First-principles data

formula	case	functional	remark	harmonic wavenumber [cm-1]
amorphous SiO2 surface with 4.1 OH groups per nm²	band of the antisymmetric C-H stretch of CH3 bonded to N (the highest in wavenumber of 3 such; one mode per cell) at the reacting site before the step O-H* + (O)2Hf(NEtMe)2* → (O)3Hf(NEtMe)* + HNEtMe (earlier: Hf(NEtMe)4 binds at O-H and loses NEtMe as HNEtMe, then the grafted group loses NEtMe as HNEtMe to another O-H), 1.5 nm² supercell	rev-vdW-DF2	such values missed their lab check in r2SCAN+rVV10; one small patch, and a learned potential made the glass	3032